Computed values

α-cristobalite SiO₂(101) surface with 4.9 single silanol groups per nm², band of the bend of OH bonded to Si (mixed with the motion of the slab's own bonds; Si-O stretch of OH bonded to Si; 2 modes per cell) at the reacting site before the step O-HfCl3* + H2O2 → O-HfCl2(OOH)* + HCl (earlier: HfCl4 binds at O-H and loses Cl as HCl), 1.6 nm² cell / DFT (PBEsol) (remark: not checked against measurements; less sure, as it couples to atoms that were held) / out-of-plane IR intensity per cell 120 km/mol
Ru(0001), with a quarter layer of O in hcp hollows (2×2), band of the Ru-C stretch of CH bonded to two C and Ru (mixed with the antisymmetric Ru-C stretch of C bonded to two C and three Ru; one mode per cell) at the reacting site after the step RuCp2 → C10H9Ru* + H* (RuCp2 dissociates at a C-H bond of a ring), 1.0 nm² cell / DFT (PBEsol) (remark: not checked against measurements; the product may have lower forms) / out-of-plane IR intensity per cell 7.4 km/mol
clean Si(111)-2×2 with adatoms, band of the scissor of SiH2 bonded to Cl and Si (one mode per cell) at the reacting site after the step SiH2Cl2(g) → SiH2Cl* + Cl* (at an adatom and the nearest rest atom (bare Si and bare Si)), 1.5 nm² cell / r²SCAN+rVV10 (remark: not checked against measurements; the product may have lower forms) / out-of-plane IR intensity per cell 14 km/mol
hydroxylated (1̄11) face of monoclinic-phase HfO₂ with singly coordinated OH at 2.3 nm⁻² and bridging OH at 2.3 nm⁻², band of the antisymmetric C-H stretch of CH3 bonded to C (2 modes per cell) at the reacting site after the step O-H* + Si(nPr)Cl3 → O-Si(nPr)Cl2* + HCl, 1.3 nm² cell / DFT (PBEsol) (remark: not checked against measurements; the product may have lower forms) / out-of-plane IR intensity per cell 1.3 km/mol
(0001)-oriented β-Si₃N₄ with 6.0 OH and 6.0 NH surface species per nm², band of the bend of OH bonded to Si (4 modes per cell) at the reacting site before the step O-H* + Hf(NMe2)4 → O-Hf(NMe2)3* + HNMe2, 1.5 nm² cell / DFT (PBEsol) (remark: not checked against measurements; rough, from few k-points) / in-plane IR intensity per cell (x + y) 330 km/mol
Mo(110) with no preadsorbed species, band of the twist of CH2 bonded to C and three Mo (mixed with the antisymmetric deformation of CH3 bonded to C; rock of CH3 bonded to C; one mode per cell) at the reacting site after the step ZnEt2 → ZnEt* + Et*, 1.1 nm² cell / DFT (PBEsol) (remark: not checked against measurements; the product may have lower forms) / out-of-plane IR intensity per cell 0.0 km/mol
amorphous InGaZnO4 with 6.9 OH per nm², band of the Ga-O stretch of OH bonded to Ga (mixed with the bend of OH bonded to two Zn; the lower in wavenumber of 2 such; 2 modes per cell) at the reacting site before the step O-H* + AlMe3 → O-AlMe2* + CH4, 1.2 nm² cell / DFT (PBEsol) (remark: not checked against measurements; one small patch, and a learned potential made the glass; rough, from few k-points) / in-plane IR intensity per cell (x + y) 14 km/mol
hydroxylated α-Al₂O₃(0001) slab bearing 15.3 bridging OH per square nanometer of surface, band of the bend of OH bonded to two Al (mixed with the bend of OH bonded to two Al and Zn; the 4th highest in wavenumber of 4 such; one mode per cell) at the reacting site after the step O-SiMe3* + ZnEt2 → O-ZnEt* + SiMe3Et (earlier: SiMe3(NMe2) binds at O-H and loses NMe2 as HNMe2), 1.4 nm² cell / rev-vdW-DF2 (remark: not checked against measurements; the product may have lower forms; less sure, as it couples to atoms that were held) / out-of-plane IR intensity per cell 4.3 km/mol